With r2SCAN+rVV10, we obtain for double perovskite Cs2NaScCl6 (Fm-3m) a mean Bader charge (Cs) of 0.88 e, a mean Bader charge (Na) of 0.88 e, a mean Bader charge (Sc) of 2.02 e and a mean Bader charge (Cl) of -0.78 e.
Calculations on Ta2Ru (P-3m1, No. 164) with r2SCAN meta-GGA yield a shear modulus of 112 GPa, a Young's modulus of 293 GPa, a Poisson ratio of 0.31, a density of 15.7 g/cm³, a hydrostatic bulk modulus of 250 GPa and a universal anisotropy index of 0.36.
Calculations on Sr2MgNiIn6 (P-3m1, No. 164) with r2SCAN meta-GGA yield an absorption of a small sphere in water (400 to 700 nm) of 15 μm²/μm³ and an absorption of a small sphere in water (700 to 1350 nm) of 5.5 μm²/μm³.
With r2SCAN meta-GGA, we obtain for Na6RuF12 (P-1) a formation energy of -2.48 eV/atom.
With r2SCAN+rVV10, we obtain for SrAgSb2 (P4/nmm) a field gradient Vzz (Sr) of 1.16 ×10²¹ V/m², a field gradient's asymmetry (Sr) of 0.00, a quadrupole coupling size (Sr) of 8.53 MHz, a highest NQR line (Sr) of 1.42 MHz, a field gradient Vzz (Ag) of 0.91 ×10²¹ V/m² and a field gradient's asymmetry (Ag) of 0.00.
Calculations on Ti2Au8Al (Immm) with r2SCAN meta-GGA yield an interband ε2 (3 eV) of 21 and an interband ε2 (5 eV) of 7.7.
Calculations on MgTiSiO5 (P1, No. 1) with r2SCAN meta-GGA yield a volume of 10.6 Å³/atom.
With r2SCAN+rVV10, we obtain for Ag2HgSeBr2 (Cmc21) a mean Bader charge (Ag) of 0.46 e, a mean Bader charge (Hg) of 0.47 e, a mean Bader charge (Se) of -0.33 e and a mean Bader charge (Br) of -0.53 e.
With r2SCAN meta-GGA, we obtain for Cu2PtSi (Immm) a width of hyperbolic range of 0.00 eV and a mean interband ε2 from 800 to 2500 nm of 19.
With r2SCAN+U, we obtain for SrCr2O4 (P21/m) a hole mass (along b) of 2.5 m_e, a hole mass (along a) of 4.1 m_e and a hole mass (normal to the ab plane) of 48 m_e.
Calculations on SrYAgSe3 (Pnma) with r2SCAN+rVV10 yield a hole mass (along b) of 0.62 m_e, a hole mass (along a) of 0.71 m_e and a hole mass (along c) of 1.4 m_e.
Calculations on AcZrRuO6 (P312) with HSE06 hybrid DFT yield a calculated band gap of 2.90 eV.